Formula  Space group  Case  Functional  Remark  Formation energy [eV per atom]  lab value
LiLa2AuO2S2  No. 115  -  vdW-DF2  -  -2.5  -
BaCaO4  No. 67  (2,2) superlattice  MACE-MPA-0 (machine-learned potential)  -  -2.0  -
RhPb2  Cmce  -  MACE-MPA-0 (machine-learned potential)  -  -0.1  -
vanadium monoboride  No. 62  -  TPSS  doubtful: it includes the strain energy of another functional's geometry  -0.9  VB (Cmcm): formation enthalpy = -138.49 kJ/mol (298 K)
CdHgSeS  R-3m  2 + 2 superlattice  PET-OMAD-S (machine-learned potential)  -  -0.3  -
Ti2TaMoCu2  No. 99  (1,1) superlattice  r²SCAN  -  -0.2  -
Li2LaYCu4P4  No. 164  (2,2) superlattice  mBEEF  doubtful: it includes the strain energy of another functional's geometry  -0.9  -
Ni3Sn  No. 59  -  r²SCAN  -  -0.1  Ni3Sn (LT, P63/mmc): formation enthalpy = -93.8 kJ/mol (298 K)
RbZnP  No. 194  -  optB88-vdW  -  -0.5  -
Y2TaNbO8  No. 82  (1,1) superlattice  mBEEF  doubtful: it includes the strain energy of another functional's geometry  -3.5  -
Ti3Sn  Cmcm  -  HSE06  -  -0.3  -
LaCuZn2Si  No. 44  -  PBEsol  -  -0.5  -
Co2ZrSi2  No. 139  -  PBEsol  -  -0.9  -
FrCdAs  No. 187  -  PET-MAD-S 1.6 (machine-learned potential)  -  -0.5  -
TaNi3AlGa  No. 47  (2,2) superlattice  PET-OMat-S (machine-learned potential)  -  -0.4  -
BaSrAu2P2  No. 119  (1,1) superlattice  HSE06  doubtful: it includes the strain energy of another functional's geometry  -0.9  -
AgRhCo  No. 25  -  TM  doubtful: it includes the strain energy of another functional's geometry  0.2  -
D022 TiAl3  I4/mmm  -  PBEsol  -  -0.4  formation enthalpy = -145.6 kJ/mol (300 K)
Zr4C3S  Cmmm  -  PBEsol  -  -1.1  -
Ca2Sn4Se3S3  No. 13  (2,2) superlattice  HSE06  -  -1.0  -
TaNbPt2Se6Te2  P3m1  1 + 1 superlattice  optB88-vdW  doubtful: it includes the strain energy of another functional's geometry  -0.4  -
HfTiWAl2Ga  P2/m  2 + 2 superlattice  PBEsol  -  -0.3  -
SrMgCoGa2  No. 123  -  MACE-MPA-0 (machine-learned potential)  -  -0.3  -
TiCu2Al  No. 123  -  r²SCAN  -  -0.2  -